Computed values

Calculations on a Mo dopant on a Cd site in wurtzite cadmium sulfide in No. 186 with HSE06 yield a closest molybdenum–sulfur distance, charge state +2 of 2.30 Å, a distance of the Mo atom from the lattice site, charge +2 of 0.02 Å, a closest molybdenum–sulfur distance, charge state 0 of 2.44 Å and a distance of the Mo atom from the lattice site, charge 0 of 0.04 Å.